{"compound": "rutile cell of 16 TiO2 formula units with 2 Ti replaced with Y and 1 O atom removed", "system": "energetically most favorable arrangement found, stress-free (P1), referred to the ideal rutile cell with a ≤ b", "method": "DFT (LDA)", "remark": "not checked against measurements; the rutile cell is partly reconstructed; the rutile cell can't hold a distortion that may lower it; undoped rutile TiO2 comes out much too soft; includes local shifts around the defects", "mean Ti polar displacement along the a axis [Å]": 0.044, "average polar displacement of Ti along b [Å]": 0.037, "polar displacement parallel to c averaged over titanium sites [Å]": 0.021}